First-principles data

Within rev-vdW-DF2, BiSeI (No. 12) is found to have a hole conductivity effective mass (directional harmonic mean) of 0.693 m_0, a shear modulus (VRH average) of 8.85 GPa, a VRH Young's modulus of 23.26 GPa and an isotropic Poisson ratio (VRH) of 0.314.
ordered GaP0.5As0.25Sb0.25 (No. 25) was studied in r²SCAN, where its hole conductivity effective mass (directional harmonic mean) equals 0.170 m_0.
Rb2CaMgAs2 (No. 115) was studied in LDA (remark: doubtful), where its hole conductivity effective mass (directional harmonic mean) equals 1.683 m_0.
Within r²SCAN, InSeS (P21/c) is found to have a hole conductivity effective mass (directional harmonic mean) of 0.972 m_0.
ordered Li0.5Na0.5GaS2 (No. 82) was studied in optB86b-vdW, where its hole conductivity effective mass (directional harmonic mean) equals 0.693 m_0.
Within GGA-PBEsol, KTl2InBr4 (No. 10) (remark: doubtful) is found to have a hole conductivity effective mass (directional harmonic mean) of 0.302 m_0.
GeZr2O6 (No. 8) was studied in TASK (remark: doubtful), where its hole conductivity effective mass (directional harmonic mean) equals 2.794 m_0.
Ti2Pt2InBi (No. 122) was studied in GGA-PBEsol, where its hole conductivity effective mass (directional harmonic mean) equals 0.736 m_0, its shear modulus (VRH average) equals 48.18 GPa, its VRH Young's modulus equals 129.3 GPa, its elastic constant C11 equals 192.1 GPa, its elastic constant C12 equals 109.8 GPa and its elastic constant C13 equals 108.2 GPa.
Within GGA-PBEsol, SrScAlTeSe3 (No. 39) is found to have a hole conductivity effective mass (directional harmonic mean) of 0.579 m_0, a shear modulus (VRH average) of 15.11 GPa, a VRH Young's modulus of 39.01 GPa, an isotropic Poisson ratio (VRH) of 0.291 and a polycrystalline longitudinal sound velocity of 3.417 km/s.
YTlSe2 (No. 194) was studied in GLLB-SC, where its hole conductivity effective mass (directional harmonic mean) equals 0.314 m_0.
LiSbF6 (No. 225) was studied in GGA-PBEsol (remark: doubtful), where its hole conductivity effective mass (directional harmonic mean) equals 3.155 m_0.
Within TPSS, LiYF4 (P4/mmm) is found to have a hole conductivity effective mass (directional harmonic mean) of 2.426 m_0.